Task: estimate the DFT (PBE) result for Mg2Hg2In in I4mm.
Answer: magnetization M 0.00 Bohr magnetons per atom